Computed values

formula  space group  system  theory  remark  result
vacant O site in low-density amorphous InGaZnO₄ (mass density 5.53 g/cm³)  -  sample mean  HISS + transition-state theory with r²SCAN prefactors  a learned potential made the glass; not checked against measurements  Ea of defect diffusion in charge state +2, 100–400 °C 1.62 eV
wurtzite Al₀.₆₇Sc₀.₃₃N doped with 16.7% Lu on the cation sites  -  zero stress, one Al₂₄Sc₁₆Lu₈N₄₈ special quasirandom structure (SQS)  LDA  not checked against measurements  lattice constant a 3.386 Å; lattice constant c 4.804 Å
ZnO (hexagonal, P63mc) with 2.78% Sc occupancy on the Zn site (1.2×10²¹ cm⁻³)  -  periodic dopants in the neutral charge state, lattice vectors of the r2SCAN-relaxed undoped host, spin-orbit effects omitted  HSE06 on r²SCAN geometries  this method missed its lab check  calculated doping-induced change in the separation of the host-like conduction and valence band edges -0.071 eV
amorphous In-Ga-Zn oxide (In:Ga:Zn = 5:1:6)  -  Zn atom (with a share of the trapped electrons; neighbours O at 1.96, 1.98 and 2.01 Å; nearest metal Zn at 2.39 Å; 6.14 Å from the defect) at interstitial H (charge -1; as a hydroxyl; nearest metals Zn at 2.3 Å, Zn at 2.4 Å, Zn at 2.8 Å, Zn at 2.8 Å and In at 2.8 Å)  r²SCAN  such values missed their lab check; a learned potential made the glass; it may ionize in a larger cell; metals trap two of the electrons, and in HSE06 such forms are almost never as stable as charge +1; includes a lasting rearrangement of the glass  zinc-67 quadrupolar coupling C_Q 11.1 MHz; quadrupolar asymmetry parameter ηQ 0.49
amorphous SiO₂ slab carrying 4.1 F atoms per nm² of surface  -  etch step (*O)2SiF2 + FNO(g) → (*O)SiF3 + *ONO (FNO breaking the Si-O back bond), at the silicon atom that originally has 1.56 and 1.58 Å Si-F bonds and 1.60 and 1.61 Å Si-O bonds, losing the 1.61 Å bond, 1.45 nm² per cell  r²SCAN+rVV10  one patch of a glass that a learned potential made; one site of one small amorphous model; the surface is metastable, as it has a lower form  zero-point energy term ΔZPE in the reaction barrier from the adsorbed state 0.01 eV; ΔE_ZPE of the transition state vs. separated reactants 0.03 eV; zero-point contribution to the adsorption energy of the reactant 0.02 eV; ZPE correction to the reaction energy (separated reactants → product) 0.03 eV
θ-Al2O3  C2/m  vacancy of Al next to a vacancy of O, charge +1, spin 1, on the Al site with 4 O at a mean 1.77 Å and the O site with 3 Al at a mean 1.83 Å, about C1 symmetry, nucleus: O with 3 Al at 1.79 to 1.93 Å, 3.07 Å from the atom with the most spin  HSE06  -  ¹⁷O hyperfine coupling (Axx + Ayy + Azz)/3 -25.2 MHz; oxygen-17 anisotropic hyperfine constant b, defined by A∥ = a + 2b -40.5 MHz; ¹⁷O nuclear quadrupole coupling e²Qq/h -6.93 MHz; electric field gradient asymmetry parameter 0.40; spin-up minus spin-down electron count in the atom's Voronoi cell 0.494 electrons; s-orbital spin population in the atom's PAW sphere 0.010 electrons
amorphous HfO2 between TaN(001) electrodes with 4.8 more O per nm²  -  Ta atom (bonded to 3 O at 1.99 to 2.12 Å and 5 N at 2.19 to 2.52 Å; bonded to the added O; 0.5 Å outside the electrode's outer plane) at interstitial O (2.2 Å into the amorphous HfO2 from the electrode's outer plane) in a stack  PBEsol ΔSCF on r²SCAN geometries  atoms' shifts narrowly missed their lab check; one small model of the interface; the stack has a lower, rebuilt form  change in the same atom's Ta 4f binding energy on introducing the defect 0.10 eV; initial-state part of the defect-induced Ta 4f BE shift (same atom, with vs. without the defect) 0.06 eV; contribution of final-state screening to the tantalum 4f XPS shift compared with the same atom without the defect 0.04 eV
CH₃C(CH₂)(CH₃)NH₂ on the (0001) surface of ruthenium  -  -  RPBE//rev-vdW-DF2  the same calculation in rev-vdW-DF2 missed its lab check  formation energy relative to CH₄(g), NH₃(g) and H₂(g) 3.55 eV
dissociative electron capture by MoBr yielding Mo⁻ + Br in the gas phase  -  -  PBE0-D3(BJ)//ωB97X-D3(BJ)  not checked against measurements; includes a large, rough spin-orbit shift  thermochemical threshold Eth(0 K) 2.85 eV
rearranged bare β-Ga₂O₃(010) after 2-for-1 replacement of oxygen by fluorine (2.9 O replaced per nm²)  -  reaction O(surface) + 2 HF(g) → 2 F(surface) + H2O(g), 1.37 nm^2 surface supercell  RPBE//r²SCAN+rVV10  not checked against measurements; a rebuilt layer, which a real surface needn't reach  integral reaction energy at this coverage, averaged from zero coverage -1.10 eV; mean ΔE_rxn from 0.7 nm⁻² up to this coverage -0.92 eV
gaseous BCl(OtBu)  -  name: (tert-butoxo)chloroboron  B2GP-PLYP-D3(BJ)//ωB97X-D3(BJ)  not checked against measurements  IP_vert 7.84 eV; adiabatic IP 6.00 eV; electron affinity at the fixed neutral geometry 0.21 eV; AEA (anion consists of loosely bound fragments) 1.19 eV; vertical electron detachment energy of the weakly bound anionic fragment complex 4.36 eV
second transition state in the aqueous cleavage of the In-P bond of In(OH)2(H2O)-PH2 (a cluster model of InP) by acetic acid  -  3 further explicit waters, etchant at 1 mol/L, a path on which the metal first binds the new group; at this point: 3 H transfers  ωB97M-V/SMD//B3LYP-D4  -  WBI of the In–P bond to the leaving group 0.75; IAO charge on the central In atom 1.39 e; IAO atomic charge on the departing P atom -0.02 e